Calculated properties

Crystal; Case; Theory; Result
transition state of the gas-phase oxidative addition Rh(C2H4)Cp + NH3 → RhH(C2H4)(NH2)Cp; singlet PES; ωB97X-D3(BJ); "interatomic distance R(N-H) of the cleaving bond 1.57 Å; MBO(N–H) for the breaking bond 0.38; incipient Rh–N bond distance 2.08 Å; MBO of the forming Rh–N bond 0.56; incipient Rh–H bond distance 1.55 Å; MBO of the forming Rh–H bond 0.59"
the transition state of the gas-phase oxidative addition RuCl2(CO)2 + NH3 → RuH(NH2)Cl2(CO)2; singlet path; ωB97X-D3(BJ); "interatomic distance R(N-H) of the cleaving bond 1.65 Å; MBO(N–H) for the breaking bond 0.32; incipient Ru–N bond distance 1.94 Å; MBO of the forming Ru–N bond 0.87; incipient Ru–H bond distance 1.60 Å; MBO of the forming Ru–H bond 0.61"